vdW-DF2 predicts that H2O adsorbed on TiN(111), with a full layer of O in the places of the next N (coverage 1.08 per nm², intact) (remark: the slab relaxes otherwise than in r2SCAN+rVV10; an idealized termination) has a length of the shortest adsorbate-to-surface O-Ti bond of 2.17 angstrom.
PBEsol predicts that wurtzite Al0.67Sc0.33N with B on 16.7% of the cation sites (stress-free, one quasi-random Al24Sc16B8N48 cell, single domain) (remark: not checked against measurements) has an e33 piezoelectric coefficient of 2.71 C/m2, an e31 piezoelectric coefficient of -0.70 C/m2, an e15 piezoelectric coefficient of -0.20 C/m2 and an e31,eff of a substrate-clamped thin film of -2.55 C/m2.
scalar-relativistic r2SCAN gives an isolated neutral He–Rb atom pair (lowest electronic state found, classical scattering by the repulsive part of the potential, by centre-of-mass energy) (remark: not checked against measurements) a diffusion cross-section Q⁽¹⁾ at E = 100 eV of 1.69 Å², a diffusion cross-section Q⁽¹⁾ at E = 300 eV of 0.792 Å², a diffusion cross-section Q⁽¹⁾ at E = 1000 eV of 0.288 Å² and a diffusion cross-section Q⁽¹⁾ at E = 3000 eV of 0.0998 Å².
RPBE at r2SCAN's lattice gives the Al_{Hf}-N_{O} complex in m-HfO2 (charge +3, at a 3-fold site of O, C1 symmetry) a smallest bond length r(N–O) at the defect centre of 1.314 angstrom and an interatomic distance d_Al–O from the defect Al, averaged over 3 adjacent O atoms of 1.851 angstrom.